## α-cristobalite SiO2(101) with 4.9 single silanols per nm², band of the O-H stretch of weakly hydrogen-bonded OH bonded to Si (one mode per cell) at the reacting site before the step O-H* + Si(nPr)Cl3 → O-Si(nPr)Cl2* + HCl, 1.6 nm² cell
rev-vdW-DF2 results
average bond length for the stretching mode: 0.981 Å

## otherwise H-saturated Si(110) surface, band of the Si-H stretch of SiH bonded to three Si (2 modes per cell) at the reacting site before the step Cl* + H* → HCl(g) (at two bonded surface atoms (Si-Cl and Ge-H)), cell area 1.3 nm²
rev-vdW-DF2 results
average bond length for the stretching mode: 1.503 Å

## β-phase Si₃N₄ (0001) surface with areal densities of 6.0 NH₂/nm² and 6.0 NH/nm², band of the Mo-N stretch of N bonded to Mo and Si (mixed with the twist of NH2 bonded to two Si; one mode per cell) at the reacting site before the step N-MoCl4* + NH3 → N-MoCl3(NH2)* + HCl (earlier: MoCl5 binds at N-H and loses Cl as HCl; one surface proton had also moved), cell area 1.5 nm²
rev-vdW-DF2 results
average bond length for the stretching mode: 1.737 Å